Calculated properties

We ran AM05 on BaSrTiRuO$_{6}$ (F$\bar{4}$3m, No. 216) (remark: doubtful: the cell and its end members may not have kept one structure) and found that its energy relative to the composition-weighted average of Sr$_{2}$TiRuO$_{6}$ and Ba$_{2}$TiRuO$_{6}$ in their Fm$\bar{3}$m forms is 4.890 meV/atom.